compound  space group  functional  remark  lowest phonon frequency ω_min (imaginary shown as negative) [cm⁻¹]  frequency of the highest phonon mode [cm⁻¹]
ZnHfO3  R-3c  DFT-r2SCAN  has imaginary modes  -42  752